optB88-vdW//r2SCAN+rVV10 gives the reaction Ru(tmm)(CO)3 → C7H5O3Ru* + H* (by C-H scission; Ru(tmm)(CO)3 = tricarbonyl(trimethylenemethane)ruthenium) at a full inhibitor layer of 1,3-dimethylimidazol-2-ylidene (bound by IMe → C5H7N2* + ½ H2; 3.8 per nm²), less one molecule per cell, on pristine Ru(0001) (1.57 nm² surface unit cell) (remark: not checked against measurements) a ΔEr for forming the adsorbed products from the non-interacting reactants of -0.71 eV.